reaction Ti(N(CH3)2)(Cp)* → Ti(N(CH3)2)* + (Cp)* on Si-terminated C49-TiSi2(021) (axes a < c < b); harmonic transition-state theory on optB88-vdW//rev-vdW-DF2 (remark: the same calculation in rev-vdW-DF2 missed its lab check on barriers); log10 of the forward rate constant in s⁻¹ (200 °C): -0.2; log10 of the forward rate constant in s⁻¹ (300 °C): 2.4; log10 of the forward rate constant in s⁻¹ (400 °C): 4.2; log10 of the backward rate constant in s⁻¹ (300 °C, per site at unit coverages): 7.4
amorphous SiO₂ with 4.1×10¹⁴ OH/cm², reaction O-H* + AlEt3 → O-AlEt2* + C2H6 (AlEt3 = triethylaluminium) at a full inhibitor layer of (dimethylamino)trimethylsilane (bound by SiMe3(NMe2) + H* → SiC3H9* + C2H7N; 2.8 per nm²), less one molecule per cell,, cell footprint 1.45 nm²; rev-vdW-DF2//r2SCAN+rVV10 (remark: not checked against measurements; one patch of a glass that a learned potential made; the slab has a lower form); transition-state energy (relative to the separated reactants): -0.24 eV; activation barrier (from the adsorbed state): 0.65 eV; shift of the transition-state energy by the inhibitor (inhibited less uninhibited surface, each at its best site): 0.64 eV; reaction energy (from the separated reactants to the adsorbed products): -2.64 eV; reaction energy (from the separated reactants to the separated products): -2.34 eV
a-Si₃N₄ surface bearing 4.3 NH₂ groups and 4.3 NH groups per nm², phenol adsorbed, cell footprint 1.16 nm²; transition-state theory on r2SCAN+rVV10 (remark: not checked against measurements; one patch of a glass that a learned potential made; the slab has a lower form); Arrhenius activation energy of molecular desorption (250 °C): 1.01 eV; log10 of the prefactor of molecular desorption in s⁻¹ (250 °C): 17.8; log10 of the rate constant of molecular desorption in s⁻¹ (150 °C): 5.7; log10 of the rate constant of molecular desorption in s⁻¹ (250 °C): 8.0; log10 of the rate constant of molecular desorption in s⁻¹ (350 °C): 9.6; log10 of the rate constant of molecular desorption in s⁻¹ (450 °C): 10.7
cluster of 6 Mn atoms on a WS₂ monolayer, lowest total energy among the structures sampled, no cluster-surface reaction; rev-vdW-DF2 (remark: the same calculation in r2SCAN+rVV10 missed its lab check); binding energy per atom against isolated adatoms (positive if bound): 1.36 eV; energy to detach one atom as an isolated adatom: 2.14 eV; binding energy per atom against free atoms (positive if bound): 1.99 eV; energy to split into adsorbed clusters of 3 and 3 atoms: 2.53 eV
bare Cu2O(111), ordered monolayer of the phosphonic acid C2H7O3P (R-PO(OH)2 → RPO3H* + H*, R = ethyl, H* on a surface anion), 3.23 molecules per nm², 1 per cell; r2SCAN+rVV10 on rev-vdW-DF2 geometries (remark: not checked against measurements; a non-stoichiometric surface may be more stable; includes a rearrangement of the surface); reaction energy per molecule (from the uncoated surface and the gas, negative if favourable): -2.46 eV
amorphous InGaZnO4, O atom (bonded to 1 Ga and 2 Zn; 2.93 Å from the defect) at interstitial H (charge -1; as H on metal; nearest metals Zn at 1.6 Å, In at 2.0 Å, Zn at 2.5 Å, Zn at 2.5 Å and Ga at 3.0 Å); r2SCAN meta-GGA (remark: such values missed their lab check; a learned potential made the glass; usually not the lowest form at this charge; the sign means little, as η is near 1); quadrupole coupling C_Q of ¹⁷O: -3.49 MHz; field-gradient asymmetry η: 0.98
gaseous (dimethylamino)trimethylsilane (SiMe3(NMe2)), C atom (bonded to 3 H and N; one of 2 alike), isolated molecule; HSE06 ΔSCF on r2SCAN+rVV10 geometries; core-level C 1s binding energy (from the vacuum level, calibrated to one measured line): 291.17 eV; core-level C 1s binding-energy shift (relative to C bonded to 4 H in gaseous CH4): 0.33 eV
a free-standing (0001) film of 2 cation layers cut from wurtzite (P63mc) AlN, 2×2 cell, with 3 × (F⁻ added on the positive face and H⁺ added on the negative face) per 33 Å² cell; PBEsol on r2SCAN+rVV10 geometries (remark: not checked against measurements; sensitive to the arrangement of H); vacuum level at the polarization's positive face minus that at its negative face: 4.33 eV
the gas-phase reaction Be(NEt2)2 → Be(NEt2) + NEt2; PBE0-D3(BJ); Be-N distance to the leaving ligand in the reactant: 1.515 Å; total Wiberg-Mayer bond order to the leaving ligand: 0.52; relaxed force constant of the bond that breaks: 419 N/m; Bader charge on the leaving ligand in the reactant: -0.85 e; electronic dissociation energy to unrelaxed fragments: 427 kJ/mol
MoO₂Cl₂ on unpassivated InP(110), molecular adsorbate, areal density 0.68 nm⁻²; HSE06-D3//r2SCAN+rVV10 (remark: the same calculation in r2SCAN+rVV10 missed its lab check); adsorption energy (negative if bound): -1.76 eV
H:Si(001)-2×1, neutral N atom on Si's site, calculated in a cell of 2.36 square nanometers; RPBE//r2SCAN+rVV10 (remark: r2SCAN+rVV10 missed its lab check; includes a rearrangement of the surface); segregation energy from the ninth atomic layer to the top atomic layer (negative if favourable): -0.82 eV; segregation energy from the ninth atomic layer to the third atomic layer (between the dimer rows) (negative if favourable): 0.24 eV; segregation energy from the ninth atomic layer to the third atomic layer (under a dimer row) (negative if favourable): -0.53 eV; segregation energy from the ninth atomic layer to the fourth atomic layer (between the dimer rows) (negative if favourable): 0.16 eV; segregation energy from the ninth atomic layer to the fourth atomic layer (under a dimer row) (negative if favourable): -0.23 eV; segregation energy from the ninth atomic layer to the sixth atomic layer (negative if favourable): 0.02 eV
tetragonal AuBaSn₃ [I4mm], r2SCAN-optimized geometry; r2SCAN + spin-orbit coupling; product ρλ of resistivity and mean free path (constant mean free path, along a): 20.0 ×10⁻¹⁶ Ω m²; product ρλ of resistivity and mean free path (constant mean free path, along c): 82.1 ×10⁻¹⁶ Ω m²; product ρλ of resistivity and mean free path (constant mean free path, from the conductivity's mean over directions): 26.7 ×10⁻¹⁶ Ω m²
reaction Ru(Cp)* → Ru* + (Cp)* on Ru/Si-terminated CsCl-type RuSi(110); optB88-vdW//rev-vdW-DF2 (remark: this method puts whole depositions too far uphill); reaction energy (each species adsorbed separately): 1.63 eV
amorphous Ga2O3, O atom (neighbours Ga at 1.84 Å (which has 4 O), Ga at 1.86 Å (4 O), Ga at 2.03 Å (5 O)), defect-free, quenched sample 1, 1 eV broadening, energy scale calibrated to ZnO's measured peak; LAK with a full core hole on r2SCAN geometries (remark: such values missed their lab check; a learned potential made the glass); onset of the O K-edge absorption (where the cross-section reaches 0.25 Mb): 532.69 eV; centroid of the O K-edge absorption (over 528 to 548 eV): 538.83 eV; peak energy of the O K-edge absorption (1st of 3 peaks): 534.2 eV; peak energy of the O K-edge absorption (2nd of 3 peaks): 540.0 eV; peak energy of the O K-edge absorption (3rd of 3 peaks): 546.0 eV
dimerized Si(100)-(2×1) surface saturated with one Cl atom per dimer atom, GeH4 adsorbed, cell footprint 1.18 nm²; ωB97M-V//r2SCAN+rVV10 (remark: not checked against measurements); molecular adsorption energy (negative if bound): -0.16 eV
Sc/Nb co-substituted Pca2₁ HfO₂ (Sc on 3.12% of cation sites, Nb on 3.12% of cation sites), zero pressure, one Hf₃₀ScNbO₆₄ SQS; r2SCAN meta-GGA (remark: not checked against measurements); Hill bulk modulus: 217 GPa; Hill shear modulus: 117 GPa
neutral THF loss from gaseous ZrCl₄(thf) upon electron attachment to give ZrCl₄⁻, thf: tetrahydrofuran; B2GP-PLYP-D3(BJ)//ωB97X-D3(BJ) (remark: not checked against measurements); thermochemical threshold energy at 0 K: -0.49 eV
reaction Ru(Me-amd)(CO)* → Ru(CO)* + Me-amd* on Ru(0001) precovered with 9.8 O per nm², 1.02 nm² cell, Me-amd: N,N'-dimethylacetamidinate; r2SCAN+rVV10//rev-vdW-DF2 (remark: this method puts whole depositions too far uphill); reaction energy (each species adsorbed separately): -0.06 eV
chlorine-passivated Si₀.₅Ge₀.₅(100)-(2×1) surface with a single Cl on every dimer atom, reaction Cl* + GeH4 → H* + GeH3Cl, cell footprint 1.22 nm²; rev-vdW-DF2//r2SCAN+rVV10 (remark: not checked against measurements; one random arrangement of the alloy); reaction energy (from the separated reactants to the adsorbed products): 0.10 eV; reaction energy (from the separated reactants to the separated products): 0.07 eV; desorption energy of the gaseous product: -0.02 eV
wurtzite cadmium(II) sulfide [P6₃mc], Ag_Cd center; DD-RSH-CAM; distance from the Ag atom to its nearest neighbour, S (charge +1): 2.41 Å; displacement of the Ag atom from the lattice site (charge +1): 0.82 Å; distance from the Ag atom to its nearest neighbour, S (charge 0): 2.47 Å; displacement of the Ag atom from the lattice site (charge 0): 0.02 Å; distance from the Ag atom to its nearest neighbour, S (charge -1): 2.56 Å; displacement of the Ag atom from the lattice site (charge -1): 0.05 Å
polar o-HfO₂ with 6.25% of the cations replaced by Al and 1.56% of the O sites left vacant as compensation, (001) film, 0% biaxial strain, Hf₃₀Al₂O₆₃ SQS cell, homogeneous polarization switching via the tetragonal phase; DFT-LDA (remark: not checked against measurements; the tetragonal structure is distorted); switching barrier: 60.8 meV per formula unit; energy of the reversed state relative to the start, with the dopants left in place: 38.0 meV per formula unit; spontaneous polarization (half the charge switched along c): 48.7 μC/cm²
gallium(III) nitride, Pt_Ga center, spin magnetic moments of 2 and 3 μB in charge states +1 and 0, respectively; DD-r2SCAN (remark: such values missed their lab check); emission width at 0 K (electron capture at charge +1): 0.41 eV; emission width at 0 K (hole capture at charge 0): 0.36 eV
gas-phase reaction [GeF2]2 → 2 GeF2; ωB97M(2)//PBE0-D3(BJ) (remark: not checked against measurements); dissociation enthalpy at 298 K: 88.2 kJ/mol
gaseous BMe(OH2), name: aqua(methyl)boron; B2GP-PLYP-D3(BJ)//ωB97X-D3(BJ) (remark: not checked against measurements); vertical ionization energy: 9.17 eV; adiabatic ionization energy: 6.32 eV
isolated system of one neutral beryllium atom and one neutral gallium atom, ΔE = E_pair − ΣE_atom, lowest electronic state identified; scalar-relativistic CCSD(T) (remark: not checked against measurements); interaction energy (0.35 Å apart): 709.0 eV; interaction energy (0.4 Å apart): 515.4 eV; interaction energy (0.45 Å apart): 383.6 eV; interaction energy (0.5 Å apart): 287.6 eV; interaction energy (0.6 Å apart): 163.4 eV; interaction energy (0.7 Å apart): 96.24 eV
4H-SiC [P63mc], As on Si's site next to a vacancy of C, on the hexagonal site of C and the hexagonal site of Si, net spin 0 μB at charge +1 and 1 μB at charge 0; r2SCAN meta-GGA (remark: such values missed their lab check); relaxation energy (charge +1, from the geometry of charge 0): 0.52 eV; Huang Rhys factor (charge +1, from the geometry of charge 0): 13; effective phonon energy (charge +1, along the +1/0 configuration coordinate): 34 meV; relaxation energy (charge 0, from the geometry of charge +1): 0.55 eV; Huang Rhys factor (charge 0, from the geometry of charge +1): 13; effective phonon energy (charge 0, along the +1/0 configuration coordinate): 37 meV
interstitial hydrogen in amorphous indium gallium zinc oxide (In:Ga:Zn = 5:1:6); HSE06 (relaxed in HSE06) (remark: a learned potential made the glass; not checked against measurements; the RPA puts such levels lower in energy); standard deviation over sites of the transition level (+1/-1, counting only the hydride at -1): 0.16 eV
amorphous In-Zn oxide (In:Zn = 5:1), O atom (neighbours In at 2.09 Å (which has 5 O), In at 2.17 Å (6 O), In at 2.22 Å (5 O); 3.27 Å from the defect) at an O vacancy (charge +1; the missing O was bonded to 3 In; nearest metals In at 2.3 Å, In at 2.4 Å, In at 2.8 Å, In at 3.0 Å and In at 3.2 Å); HSE06 on r2SCAN geometries (remark: not checked against measurements; a learned potential made the glass; it may ionize in a larger cell; this form is never the stable one in HSE06); isotropic ¹⁷O hyperfine coupling: -52.9 MHz; principal ¹⁷O hyperfine value (smallest in size): -42.4 MHz; principal ¹⁷O hyperfine value (middle in size): -43.7 MHz; principal ¹⁷O hyperfine value (largest in size): -72.4 MHz
SiBr₂Cl(ads) → SiBr₂(ads) + Cl(ads) on Si-terminated NbSi₂(101̄2); rev-vdW-DF2; Cl-Si distance in the transition state (breaking bond): 2.40 Å; magnitude of the transition state's imaginary frequency (rigid slab): 23 cm-1; net Bader charge on the adsorbate in the transition state: -0.63 e; zero-point correction to the forward barrier: -0.01 eV
a free-standing (001) film of 6 cation layers cut from polar orthorhombic (Pca21) ZrO2, polar axis c, at +1.5% biaxial strain, bare, faces named by its polarization as cut; one-shot HSE06 on r2SCAN+rVV10 orbitals and geometries (remark: not checked against measurements; the film left that phase as it relaxed, and what it became depends on the search); excess energy per surface area (mean of both faces, relative to the equally strained crystal): 1.336 J/m²; energy relative to the bulk monoclinic (P21/c) phase without strain: 468.8 meV per cation
loss of one Cl atom from adsorbed MoO₂Cl₂ to the Mo(321) surface, leaving MoO₂Cl* and Cl*, at a hydrogen precoverage of 10.8 atoms per nm², 1.11 nm² of surface per periodic cell; harmonic transition-state theory on RPBE//rev-vdW-DF2 (remark: a pose with a barely broken bond is lower; an adsorbed state may be short-lived; it may split as it lands; the layer rearranges into a higher form than its reference, and a lower one may exist; may be too fast, as any rise to the separated fragments isn't counted); log10 of the forward rate constant in s⁻¹ (200 °C): 13.0; log10 of the forward rate constant in s⁻¹ (300 °C): 13.1; log10 of the forward rate constant in s⁻¹ (400 °C): 13.1
the reaction Ta(CH3)Cl2* → Ta(CH3)Cl* + Cl* on Al-terminated Al3Ta(110); rev-vdW-DF2 (remark: this method missed its lab check); activation barrier from the adsorbed reactant: 0.51 eV